Computed values

| Formula | Space group | Case | Theory | Remark | Result |
|---|---|---|---|---|---|
| [Ce(C₂H₄NO₂)₃(H₂O)₃]⁰(aq) | - | tricapped trigonal prismatic, doublet, ligand bound by 3 amine N and 3 carboxyl O; ligand, in any protonation state: glycinate | ωB97M-V/SMD//B3LYP-D4 with no outer waters | - | intrinsic atomic orbital charge on Ce 1.30 e; mean intrinsic atomic orbital charge per glycinate ligand -0.57 e; mean intrinsic atomic orbital charge per water ligand 0.13 e; intrinsic atomic orbital charge on the most positive H 0.425 e; spin population on Ce 1.01 |
| monoclinic (P21/c) ZrO2 with N on 3.12% of the anion sites and compensating vacancies on 1.56% of the O sites | - | clamped to the polar phase's (111) plane at 0% biaxial strain, in its own lowest orientation, Zr32O61N2 cell | GGA-PBEsol | not checked against measurements; the monoclinic phase is strongly distorted | energy relative to the polar Pca21 film 35.3 meV per formula unit |
| reaction Hf(N(CH3)2)4(NH2)* + H* → Hf(N(CH3)2)3(NH2)* + HN(CH3)2* on Hf/N-terminated HfN(100) | - | - | harmonic transition-state theory on optB88-vdW//rev-vdW-DF2 | the same calculation in rev-vdW-DF2 missed its lab check on barriers; a much lower path may exist | log10 of the forward rate constant in s⁻¹ (200 °C, per site at unit coverages) -9.7; log10 of the forward rate constant in s⁻¹ (300 °C, per site at unit coverages) -5.7; log10 of the forward rate constant in s⁻¹ (400 °C, per site at unit coverages) -2.9; log10 of the backward rate constant in s⁻¹ (300 °C, per site at unit coverages) -3.8 |
| TaN | P-62m | Br trapped at a vacancy of Ta, the lowest of the inequivalent Ta sites, Br next to 6 N and 1 Ta | r²SCAN | rough, from a coarse k-mesh | relaxation volume 6.0 Å³ |
| α-quartz SiO2(10-10) with 7.6 vicinal silanols per nm², after replacing 2.3 OH per nm² by Cl | - | reaction OH(surface) + 1/2 Cl2(g) → Cl(surface) + 1/2 O2(g) + 1/2 H2(g), cell area 1.31 nm² | RPBE//r²SCAN+rVV10 | not checked against measurements | mean reaction energy (from zero up to this coverage) 1.97 eV |
| a-SiO₂ with OH:Si = 1:6 (Si₃₆O₇₅H₆ cell) | - | reaction Si-O + H2S → Si-SH + H-O of one molecule with one Si-O bond, transition state for attack on a representative 1.61 Å Si–O bond, attacked Si coordinated by 4 O, leaving O by 2 Si at 150° to that bond | r²SCAN+rVV10 | the glass is a bond-switching model | imaginary wavenumber with the rest of the glass held still 58 cm-1; distance from the attacked Si to the leaving O 2.01 Å; distance from the attacked Si to the molecule's S 2.29 Å; distance from the molecule's S to the transferred H 2.32 Å; distance from the leaving O to the transferred H 0.99 Å |
| monoclinic (P21/c) HfO2 with La on 6.25% of the cation sites and compensating vacancies on 1.56% of the O sites | - | clamped to the polar phase's (001) plane at -2% biaxial strain, in its own lowest orientation, one quasi-random Hf30La2O63 cell | r²SCAN+rVV10 | not checked against measurements | energy relative to the polar Pca21 film -8.2 meV per formula unit |
| wurtzite AlN | P63mc | Be on Al's site next to Hf on Al's site, charge -1, spin 1/2, about C1 symmetry, nucleus: Al with 4 N at 1.88 to 1.92 Å, 3.0 Å from the atom with the most spin | r²SCAN on HSE06 geometries | the isotropic part lacks core polarization | isotropic ²⁷Al hyperfine coupling a 4.06 MHz; axial ²⁷Al hyperfine coupling b (A∥ = a + 2b) 6.42 MHz |
| the reaction Rh(Me-amd)(CO)2* + O* → Rh(Me-amd)(CO)* + CO2* on Rh(111) precovered with 10.2 O per nm² | - | 1.57 nm² cell, Me-amd: N,N'-dimethylacetamidinate | harmonic transition-state theory on rev-vdW-DF2 | this method missed its lab check on clean surfaces' barriers; the barrier may be too high, as the path starts above the reactants' lowest state; the barrier may be too low, as DFT didn't follow the whole path; a lower path may have been missed; DFT didn't follow the whole path; may be too fast, as any rise to the separated fragments isn't counted | log10 of the forward rate constant in s⁻¹ (200 °C, per site at unit coverages) -1.6; log10 of the forward rate constant in s⁻¹ (300 °C, per site at unit coverages) 1.0; log10 of the forward rate constant in s⁻¹ (400 °C, per site at unit coverages) 2.8 |
| Ni(111) with 1.2 Cl per nm² on its terrace | - | etch step *Ni + *Cl → NiCl(g) (the Ni is an adatom, and takes Cl from the terrace), 0.83 nm² cell | transition-state theory on r²SCAN+rVV10 | not checked against measurements; a higher saddle may lie on the way; the products lie above the transition state | log10 of the rate constant of crossing the barrier in s⁻¹ (25 °C) 9.7; log10 of the rate constant of crossing the barrier in s⁻¹ (250 °C) 10.9; log10 of the rate constant of crossing the barrier in s⁻¹ (600 °C) 11.6 |
| manganese diffusion along the (11-24)[1-100] symmetric tilt grain boundary in hexagonal close-packed ruthenium | - | - | GGA-PBEsol | the same calculation in r2SCAN missed its lab check | energy of the substitutional Mn above the most stable state of Mn there 0.11 eV; energy of the pair of substitutional Mn and a vacancy on Ru sites above the most stable state of Mn there 1.51 eV; energy of the Mn interstitial or interstitialcy above the most stable state of Mn there 0.00 eV |
| diffusion of the pair of substitutional Cu and a vacancy on Si sites in bulk tetragonal WSi2 | - | - | GGA-PBEsol | the same calculation in r2SCAN missed its lab check | migration barrier 0.65 eV |
| surface decomposition of CH₂C(O)CHCC* to CH₂CCHCC* + O* on the Al termination of NiAl(100) | - | - | optB88-vdW//rev-vdW-DF2 | not checked against measurements | reaction energy (each species adsorbed separately) -0.31 eV |
| F_O in amorphous Ga-Zn oxide (Ga:Zn = 2:1) | - | in place of an O atom that had two Ga neighbors at 1.82 and 1.95 Å and one Zn neighbor at 1.98 Å | r²SCAN | a learned potential made the glass; not checked against measurements; one site in one model; includes a lasting rearrangement of the glass | transition level below conduction band (+1/-1) -0.39 eV |
| N on O's site in a stack of amorphous HfO2 and amorphous SiO2 between TiN(001) electrodes with 1.7 more O per nm² | - | 7.2 Å from the electrode's outer plane at interface 1 (with the amorphous HfO2), in the amorphous HfO2, at a site bonded to 3 Hf, 8.6×10¹³ per cm² | LAK | one site in one model; the charge is unsure | charge state at the electrode's Fermi level -1 e |
| CoPtO2 | R-3m | (10-10) top surface, current along [-12-10], single crystal with fully diffuse surfaces | r²SCAN + a Boltzmann size-effect model | not checked against measurements; its bulk resistivity comes from a calculation that missed its lab check | thin-film resistivity at 295 K (5 nm thick) 8.88 μΩ cm; thin-film resistivity at 295 K (10 nm thick) 6.07 μΩ cm; thin-film resistivity at 295 K (20 nm thick) 4.48 μΩ cm |